hexagonal Ti4AlC3 (space group P63/mmc) / DFT (r2SCAN) / density 4.39 g/cm³ / cohesive energy 6.55 eV/atom / states at Fermi level 0.233 per eV per atom
trigonal CsKGa2O(BO3)2 (space group P-31c) / DFT (r2SCAN) / density 3.61 g/cm³ / energy above competing phases 18 meV/atom / cohesive energy 5.35 eV/atom
rhombohedral Y2O3 (space group R-3c) / DFT (r2SCAN) / density 5.15 g/cm³ / energy above competing phases 50 meV/atom / cohesive energy 7.17 eV/atom [observed: Y2O3 (cubic, Ia-3): cohesive energy 7.27 eV per atom (atomization enthalpy at 298 K, thermochemical cycle); Y2O3 (cubic, Mn2O3 type, Ia-3): density 5.01 g/cm³ (X-ray cell dimensions)]
cubic ScMg3 (space group I-43m) / BEEF-vdW / density 2.08 g/cm³ / energy above competing phases 37 meV/atom / states at Fermi level 0.76 per eV per atom
PdInSn (space group Cmce) / DFT (r2SCAN) / density 8.86 g/cm³ / energy above competing phases 21 meV/atom / cohesive energy 3.65 eV/atom / states at Fermi level 0.40 per eV per atom
β-Li3N / DFT (r2SCAN) / density 1.72 g/cm³ / energy above competing phases 8 meV/atom / cohesive energy 2.82 eV/atom [observed: Li3N (phase not stated): density 1.27 g/cm³ (hexagonal)]
tetragonal NaTa2Sb (space group P4/nmm) / r2SCAN+rVV10 / density 9.24 g/cm³ / energy above competing phases 117 meV/atom / cohesive energy 5.35 eV/atom / states at Fermi level 0.48 per eV per atom
Ce8Pt2ZrO20 (space group Cmmm) / DFT (r2SCAN) / density 7.81 g/cm³ / cohesive energy 6.67 eV/atom / states at Fermi level 0.353 per eV per atom
orthorhombic Sr3LaAl8 (space group Pmma) / DFT (r2SCAN) / density 3.44 g/cm³ / energy above competing phases 21 meV/atom / cohesive energy 3.51 eV/atom / states at Fermi level 0.29 per eV per atom
rhombohedral Zr3Pb2C2 (space group R-3m) / DFT (r2SCAN) / density 8.89 g/cm³ / energy above competing phases 80 meV/atom / cohesive energy 6.11 eV/atom / states at Fermi level 0.30 per eV per atom
hexagonal ZnAl12 (space group P63/m) / DFT (r2SCAN) / density 3.13 g/cm³ / energy above competing phases 31 meV/atom / cohesive energy 3.40 eV/atom / states at Fermi level 0.34 per eV per atom
rhombohedral In5N4 (space group R3m) / r2SCAN+rVV10 / density 6.92 g/cm³ / energy above competing phases 32 meV/atom / cohesive energy 3.70 eV/atom / states at Fermi level 0.06 per eV per atom
monoclinic Nb9Ni11Sn11 (space group C2) / DFT (r2SCAN) / density 8.06 g/cm³ / energy above competing phases 9 meV/atom / cohesive energy 4.96 eV/atom / states at Fermi level 0.24 per eV per atom
orthorhombic Ni3Ru2Al6 (space group Immm) / DFT (LDA) / density 6.41 g/cm³ / energy above competing phases 38 meV/atom / states at Fermi level 0.34 per eV per atom
BaCN2 (space group R-3m) / DFT (r2SCAN) / density 3.60 g/cm³ / energy above competing phases 10 meV/atom / cohesive energy 5.74 eV/atom [observed: BaCN2 (orthorhombic, Pn21a or Pnma): density 3.11 g/cm³ (single crystal, X-ray density, X-ray diffraction)]
orthorhombic Na2Zn2Al7P9 (space group Imm2) / LAK / density 2.55 g/cm³ / energy above competing phases 29 meV/atom
monoclinic Sc2Hf3N6 (space group C2/m) / DFT (r2SCAN) / density 8.58 g/cm³ / energy above competing phases 35 meV/atom / cohesive energy 7.04 eV/atom
Sr2MnTiO6 (space group P4/mmm) / DFT (PBEsol) / density 5.54 g/cm³
NaGaSe2 (space group I4/mcm) / DFT (r2SCAN) / density 4.50 g/cm³ / energy above competing phases 20 meV/atom / cohesive energy 3.24 eV/atom
AuGeTeO6 (space group C2) / DFT (r2SCAN) / density 7.42 g/cm³ / cohesive energy 3.93 eV/atom
ZrPb2 (space group P6222) / hybrid DFT (HSE06) / density 11.33 g/cm³ / energy above competing phases 80 meV/atom
orthorhombic BeTe (space group Pnnm) / r2SCAN+rVV10 / density 4.84 g/cm³ / cohesive energy 3.58 eV/atom [observed: BeTe (F-43m): cohesive energy 661 kJ/mol (heats of formation); BeTe (zincblende, F-43m): density 5.1 g/cm³]
CrSi11O25 (space group C2) / DFT (r2SCAN) / density 2.25 g/cm³ / energy above competing phases 16 meV/atom / cohesive energy 6.26 eV/atom
tetragonal Hf6Al3Ge7Te2 (space group I-4m2) / r2SCAN+rVV10 / density 9.44 g/cm³ / cohesive energy 5.31 eV/atom / states at Fermi level 0.289 per eV per atom